First-principles data

Mo2RuNi in Pmmm by MACE-MPA-0 (machine-learned potential) => ΔHf 0.02 eV/atom
GaIn4As3Sb2 in R3m by TPSS (remark: doubtful: it includes the strain energy of another functional's geometry) => ΔHf -0.15 eV/atom
K2PbI4 in C2/m by DFT (PBEsol) => ΔHf -1.27 eV/atom
VCuAl in I4mm by HSE06 hybrid DFT (remark: doubtful: it includes the strain energy of another functional's geometry) => ΔHf -0.16 eV/atom
TaVWRu in P4mm by HSE06 hybrid DFT => ΔHf -0.35 eV/atom
MoRu in Pmmn by vdW-DF2 (remark: doubtful: it includes the strain energy of another functional's geometry) => ΔHf 0.21 eV/atom
Pb2Zn3S3Te2 in R3m by PET-MAD-S 1.6 (machine-learned potential) => ΔHf -0.57 eV/atom
ordered ScSb0.75As0.25 in Pm-3m by DFT-LDA => ΔHf -1.10 eV/atom
RhCu3Al4 in P4/mmm by r2SCAN+rVV10 => ΔHf -0.44 eV/atom
AlB4N3P2 in R3m by DFT (PBEsol) => ΔHf -0.59 eV/atom
ordered As2Se1.5Te1.5 in Cm by PET-OMat-S+D3(BJ) (machine-learned potential) => ΔHf -0.08 eV/atom
RbKAuBi in P2_1/m by PET-OMAD-S (machine-learned potential) => ΔHf -0.38 eV/atom
BaZnOS in P63mc by SevenNet-l3i5 (machine-learned potential) => ΔHf -1.75 eV/atom
YPdSi2 in R-3m by RPA@r2SCAN => ΔHf -0.74 eV/atom
ZrZn2Ga in I4/mmm by PET-OMAD-S (machine-learned potential) => ΔHf -0.25 eV/atom
HgGaAlSeTe3 in P1 by r2SCAN meta-GGA => ΔHf -0.49 eV/atom